## wurtzite aluminum antimonide
DFT-PBEsol results
hole mass (harmonic mean over directions): 0.208 m_e
shear modulus (Hill average): 28.00 GPa
Young's modulus (Hill average): 71.59 GPa
elastic constant C11: 95.29 GPa
elastic constant C12: 37.49 GPa
lab value: AlSb (F-43m): hole mass = 0.4 m_e (mean value); AlSb (zincblende, F-43m): shear modulus = 31.1 GPa (isotropic polycrystal average), Young's modulus = 79.4 GPa (isotropic polycrystal average)

## AlCNi₃ in Pm3̄m
DFT-PBEsol results
formation energy: -0.2 eV/atom

## Si₂GeO₆ in C222, pressurized to 10 GPa
revPBE+D3(BJ) results
calculated smallest direct gap: 5.100 eV

## Ge₂As₂Te₅ in P3̄m1
rev-vdW-DF2 results
lattice constant a: 4.154 Å
lattice constant c: 16.64 Å
density: 6.233 g/cm³
mean distance to the nearest neighbour: 2.916 Å
shortest distance from As to its first shell of neighbours: 2.861 Å
longest distance from As to its first shell of neighbours: 3.032 Å
lab value: a = 4.084, c = 17.01 Å (trigonal), density = 6.3 g/cm³ (trigonal, X-ray density)

## iron in I4/mmm, (001) biaxial strain, ε = -1%
EAM (force field) results
remark: doubtful
energy relative to the unstrained cell: 0.575 meV/atom
mean in-plane stress, positive in tension: -0.824 GPa

## lead(II) sulfide in Fm3̄m, at the lattice parameters of BaS
DFT-PBE results
mean distance to the nearest neighbour: 3.223 Å
mean distance from the Pb site to its 6 nearest neighbours: 3.223 Å

## CoAl₇ in Pmmm, (001) biaxial strain, ε = +0.5%
SevenNet-l3i5 (machine-learned potential) results
remark: doubtful: it relaxed to a cell whose proportions differ from the given one's by over 8%
volume: 15 Å³/atom

## Mg₂Zn₂S₃Se in P3m1, (101̄0) biaxial strain, ε = +1.6%
revPBE+SOC results
hole mass (harmonic mean over directions): 0.592 m_e

## Hg₄SSeTe₂ in R3m
Stillinger-Weber (force field) results
bulk modulus: 49 GPa

## cubic LaTiO3 in Pm-3m, +2.4% biaxial strain in the (001) plane
DFT (r2SCAN) results
density: 6.206 g/cm³
mean distance to the nearest neighbour: 2.138 Å
shortest distance from La to its first shell of neighbours: 2.793 Å
longest distance from La to its first shell of neighbours: 2.850 Å
strain normal to the (001) plane: -1.743 %

## ZrVMn in Imma
DFT-PBE results
lattice constant a: 5.059 Å
lattice constant b: 5.176 Å
lattice constant c: 7.073 Å
density: 7.070 g/cm³
mean distance to the nearest neighbour: 2.658 Å

## W₄Mo₃ in Fmmm, (001) biaxial strain, ε = +0.5%
vdW-DF-cx results
density of states within about 0.2 eV of the Fermi level: 0.536 states/eV per atom

## MoW in Cmm2
EAM (force field) results
volume: 16 Å³/atom

## Zn₄GeSiO₈ in I4̄
rigid-ion Morse (force field) results
elastic constant C44: 69.06 GPa
Poisson's ratio (Hill average): 0.363
longitudinal speed of sound in a polycrystal: 6.217 km/s
transverse speed of sound in a polycrystal: 2.883 km/s
elastic Debye temperature: 425.9 K

## Li₉Ge₄ in P6₃/mmc
PET-MAD-S 1.6 (machine-learned potential) results
lowest optical phonon at the zone centre (negative if imaginary): 35.64 cm⁻¹

## HfFeH₂ in Cmmm
DFT-PBE results
remark: doubtful
calculated band gap: 0.0 eV